{"compound": "Ru (ruthenium)", "space_group": "P63/mmc", "system": "ordered alloy with Ti on 1 of 16 Ru sites, P-6m2 Ru15Ti simulation cell, zero net charge", "method": "RPBE", "lattice constant a_avg expressed for the parent unit cell [Å]": 2.739, "average lattice parameter c referred to the host unit cell [Å]": 4.336}
{"compound": "[Ag(SO4)2]³⁻ trianion in the aqueous phase", "system": "linear, singlet, ligand bound by 2 sulfuryl O; ligand, in any protonation state: sulfate", "method": "B3LYP-D4/C-PCM with no outer waters", "zero-point energy (ZPE) [kJ mol⁻¹]": 85.6, "Ag coordination number": 2}
{"compound": "wurtzite GaN", "space_group": "P63mc", "system": "O on N's site next to a vacancy of Ga, net spin 2 μB at charge 0 and 1 μB at charge -1", "method": "r2SCAN", "remark": "the spin is unsure; such energies were too low in their lab check", "E_em for electron capture at q = 0 (vertical, if radiative) [eV]": 1.02, "vertical absorption energy for exciting an electron from the defect at charge -1 to the conduction band [eV]": 1.75, "vertical emission energy for radiative hole capture at charge state -1 [eV]": 0.62, "vertical photoionisation energy for hole release from charge state 0 [eV]": 1.35}
{"compound": "Ru2Al3", "space_group": "I4/mmm", "system": "Os diffusion via vacancies, substitutional on the Al site, paired with an Al vacancy, chemical potentials limited by the elemental phases or spontaneous vacancy formation, competing compounds neglected", "method": "optB86b-vdW on r²SCAN geometries", "remark": "the same calculation in r2SCAN missed its lab check; an upper bound; diffusion in real samples may be far faster", "Q with thermal equilibrium vacancies (Ru-rich limit) [eV]": 2.22, "Q with thermal equilibrium vacancies (Al-rich limit) [eV]": 3.34}
{"compound": "Ni2Si (dinickel silicide)", "space_group": "Pnma", "system": "P trapped at a vacancy of Ni, energetically most favorable Ni site, P adjacent to 8 Ni, one Si atom leaving its site to form the antisite Si_Ni", "method": "r2SCAN", "q_Bader(P) [e]": -0.28, "P Bader volume [Å3]": 12.0}
{"compound": "baddeleyite-type hafnium oxide", "system": "Os-on-Hf substitution, charge -3, spin 1/2, about C1 symmetry, nucleus: Hf with 7 O at 2.06 to 2.32 Å and 1 Os at 2.62 Å, 2.62 Å from the atom with the most spin", "method": "r²SCAN on HSE06 geometries", "remark": "this charge is never the stable one", "net unpaired spin inside the atomic Voronoi polyhedron [electrons]": -0.027}
{"compound": "amorphous 2:1:3 indium-gallium-zinc oxide", "system": "In atom (bonded to 5 O; 2.96 Å from the defect) at an O vacancy with one H 3.7 Å away (charge +1; as H on metal; the missing O was bonded to 3 In and 2 Zn; the metals nearest to the vacant site are Zn at 2.2 Å, In at 2.2 Å, In at 2.3 Å, In at 2.5 Å and Zn at 2.5 Å)", "method": "r2SCAN", "remark": "such values missed their lab check, which had only other elements; a learned potential made the glass", "indium-115 quadrupolar coupling C_Q [MHz]": 147, "electric field gradient asymmetry parameter": 0.15}
{"compound": "H3PO4-induced splitting of Sn(OH)-OSnOH (SnO model cluster) at its Sn–O bond under aqueous conditions", "system": "extra explicit waters: 3, etchant: 1 M, path: new group binds to the metal first", "method": "ωB97M-V/SMD//B3LYP-D4", "remark": "this method missed its lab check; includes the metal's uptake of water; the metal may hold too few waters; forms with a further bridge, which can be much lower, were left out", "electronic energy of the pre-reaction complex with respect to the separated reactants [kJ mol⁻¹]": -176.1, "electronic energy of the Sn–O bond-forming first transition state with respect to the separated reactants [kJ mol⁻¹]": -168.9, "electronic energy, with respect to the isolated reactants, of the intermediate with the bond unbroken and a new group other than H2O bound to the metal centre [kJ mol⁻¹]": -188.7, "electronic energy of the product complex relative to the isolated reactants [kJ mol⁻¹]": -177.9}
{"compound": "gaseous GeH3(hmds)", "system": "name: (bis(trimethylsilyl)amino)germane", "method": "ωB97M-V without VV10//ωB97X-D3(BJ)", "μ [D]": 0.19}
{"compound": "the gas-phase protolysis Ga(CH3)(OH)2 + H2O → Ga(OH)3 + CH4", "method": "transition-state theory with Eckart tunneling on CCSD(T)//ωB97X-D3(BJ)", "remark": "the same calculation in ωB97M-V missed its lab check on rates; its basis overbinds saddles with such heavy atoms, so the barrier is probably too low", "log10 of the bimolecular rate constant in cm³/(molecule·s) at 100 °C (high-pressure limit)": -23.7, "log10 of the bimolecular rate constant in cm³/(molecule·s) at 200 °C (high-pressure limit)": -21.7, "log10 of the bimolecular rate constant in cm³/(molecule·s) at 300 °C (high-pressure limit)": -20.2, "log10 of the bimolecular rate constant in cm³/(molecule·s) at 400 °C (high-pressure limit)": -19.1}
{"compound": "monolayer PtS2 on a polar monolayer of α-In2Se3-type Al2Te3", "system": "2×2 on √3×√3 cells, rotated by 30°, the polar layer strained to fit, the polar layer's dipole away from PtS2, which lies on its sixfold side", "method": "HSE06 on r²SCAN+rVV10 geometries", "remark": "not checked against measurements", "conduction band offset of PtS2 relative to the polar layer [eV]": 0.326, "PtS2 CBM referenced to the vacuum level on the polar-layer side [eV]": -2.826}
{"compound": "pristine β-Si3N4(0001)", "system": "Co atom (bonded to 4 C and Co, and to N and Si of the surface) of intact adsorbed dicobalt hexacarbonyl tert-butylacetylene, coverage = 0.67/nm2", "method": "r²SCAN ΔSCF on r²SCAN+rVV10 geometries", "remark": "its lab check passed, but had no case like this; the surface is metastable, as it has a lower form; partly dissociated, with a bond stretched by over 18%; its calibration, in a metal, may not carry over; at best metastable, as a reacted form is lower; a bond of the surface opens; less sure for a transition metal in a compound", "Co 2p3/2 binding energy (referenced to the vacuum level of the adsorbate-free surface, calibrated to one measured line) [eV]": 785.40}
{"compound": "N on O's site with added H near the interface of amorphous Al2O3 on β-Ga2O3(-201)", "system": "5.9 Å into the β-Ga2O3 from interface 1", "method": "HISS", "remark": "one site in one model; its depth differs with its charge; not checked against measurements", "E_bind of H (isolated-atom reference, positive = stable against loss of the atom), same charge +1 with and without the atom [eV]": 4.48, "E_bind of H (isolated-atom reference, positive = stable against loss of the atom), same charge 0 with and without the atom [eV]": 4.28, "binding energy (positive if bound) relative to a free H atom (Fermi level at the VBM of β-Ga2O3) [eV]": 4.48, "binding energy (positive if bound) relative to a free H atom (Fermi level at mid-gap of β-Ga2O3) [eV]": 3.98, "binding energy (positive if bound) relative to a free H atom (Fermi level at the CBM of β-Ga2O3) [eV]": 1.31}
{"compound": "unfunctionalized NiAl(110)", "system": "ordered monolayer of the alkyne C10H18 (R-C≡CH → RCC* + ½ H2, R = octyl), coverage 3.46 molecules nm⁻², 2 per surface cell", "method": "BEEF-vdW on rev-vdW-DF2 geometries", "remark": "this kind of calculation missed its lab check; such changes were mostly too negative", "change in work function after coating (Δφ) [eV]": -1.33}
{"compound": "hydroxylated α-cristobalite SiO2(101) (single silanols, 4.9 OH/nm²)", "system": "band of the O-H stretch of weakly hydrogen-bonded OH bonded to Si (the lower in wavenumber of 2 such; 2 modes per cell) at the reacting site before the step Ru(chd)(CO)3 → Ru(chd)(CO)2* + CO (chd = 1,3-cyclohexadiene), simulation cell of 1.6 nm²", "method": "rev-vdW-DF2", "remark": "such values missed their lab check in r2SCAN+rVV10", "harmonic freq. (intensity-weighted avg.) [1/cm]": 3539}
{"compound": "reaction Hf(MeCp)2* + H* → Hf(MeCp)* + MeCpH* on Si-terminated HfSi(210) (axes b < c < a)", "system": "MeCpH: 1-methylcyclopentadiene", "method": "rev-vdW-DF2", "remark": "this method missed its lab check; a lower minimum lies just before the saddle; only an estimate, as no saddle converged", "energy barrier measured from the isolated adsorbed reactants [eV]": 0.55}